Computed values

MgMn3F8 (Immm), neutral O interstitial, simulation box of 24 atoms by DFT (PBE) (remark: doubtful) => largest spin moment on one atom 4.556 μB
zinc-blende Si0.5Ge0.5 (F-43m), (110) facet, 7.8 Å layer with hydrogen surface passivation by DFT (PBEsol) => distance between the film's outermost nuclei other than H 5.840 Å, shortest distance between two atoms other than H 2.390 Å
ScNbO4 (Pmc2_1), Ta incorporated on the Nb sublattice, substitution level 1/4 by DFT (PBE) => lattice constant a 3.349 Å, lattice constant b 5.380 Å, lattice constant c 7.511 Å, mean distance from the doped site to its 7 nearest neighbours 2.082 Å, change in volume per atom 0.027 %
MnCoSb4 (P2/m) by DFT (PBEsol) => shortest distance between two atoms 2.526 Å
3C-SiC (F-43m), (110) surface, 13.9 Å film, hydrogen-capped by PET-MAD-S 1.6 (machine-learned potential) => surface energy relative to the bulk and H2 molecules 0.069 J/m²
ordered Hf0.5Ti0.5O2 (Pc), (010) facet, 5.0 Å thin film by DFT (PBEsol) => ionization potential 7.90 eV
tetradymite-type Bi2Te2Se (R-3m) by PET-OMat-S+D3(BJ) (machine-learned potential) => volume 31.6 Å³ per atom
ScCu2InO4 (P-3m1), neutral vacancy on the In sublattice, 32-atom cell, chemical potentials of the pure elements by revPBE (remark: doubtful: it includes the strain energy of another functional's geometry) => formation energy 5.56 eV
CaHf2O5 (Cmcm), H incorporated on the O sublattice (next to 2 Ca and 2 Hf), substitution level 1/20 by DFT (PBE) (remark: doubtful: it includes the strain energy of another functional's geometry) => substitution energy 6.72 eV
ordered Cd0.5Hg0.5S0.5Te0.5 (P3m1), (11-20) facet, 4.4 Å thin film by DFT-LDA => ionization potential 5.71 eV
AlTaO4 (I41md), Si substituting for Al, 1 in 6 by MACE-MPA-0+D3(BJ) (machine-learned potential) => substitution energy 1.27 eV
MgMnS2 (Pm), neutral Mg vacancy, 32-atom cell by DFT (PBE) (remark: doubtful: the moment doesn't fit the electron count, so bands are partly filled on this k-mesh) => net spin moment of the cell 1.224 μB, largest spin moment on one atom 4.183 μB
Pt2Ga3, (0001)-oriented film, approximately 10 Å thick, with Al on the outermost Ga sites by DFT (PBE) => density of states within about 0.2 eV of the Fermi level 0.173 states/eV per atom
SnO2 (I-42d), (110) facet, 8.3 Å thin film by DFT (PBE) => surface energy 0.22 J/m²
ZrOs2 (P63/mmc), (10-10) surface, 9.0 Å film by DFT-LDA (remark: doubtful: it includes the strain energy of another functional's geometry) => surface energy 3.37 J/m²
CdZn2O3 (P6_3mc) by r2SCAN0 => calculated widest gap near the Fermi level 2.620 eV, calculated gap between filled and empty levels 2.620 eV
ordered NbAs0.375P0.625 (Cm) by DFT (PBE) => density of states within about 0.4 eV of the Fermi level 0.286 states/eV per atom
Co2FeAl (Fm-3m), (110) facet, 4.0 Å thin film by DFT (PBEsol) => mean distance to the nearest neighbour 2.357 Å, distance between the film's outermost nuclei 2.349 Å, shortest distance between two atoms 2.317 Å
Si3CSn2 (Imm2) by DFT (PBEsol) => density of states within about 0.4 eV of the Fermi level 0.185 states/eV per atom
In4AlN2Sb3 (R3m), (11-20) facet, 6.2 Å thin film by DFT (PBE) => ionization potential 4.56 eV
RuCoGeSi (P2_1) by DFT (PBE) (remark: doubtful: it includes the strain energy of another functional's geometry) => formation energy -0.37 eV per atom
HfO2 (Pbca), (001) facet, 5.0 Å thin film by DFT (PBEsol) => ionization potential 7.37 eV
MoNbSe4 (P-6m2), Cl substituting for Se (next to 3 Nb), 25% Cl by rev-vdW-DF2 (remark: doubtful: the average over energy may be far from the value at the Fermi level itself, and can even change the other way) => density of states within about 0.4 eV of the Fermi level 0.030 states/eV per atom
ordered Hf0.5Zr0.5S2 (C2/m), ultrathin sheet, 2 layers thick by rev-vdW-DF2 => electron affinity 5.48 eV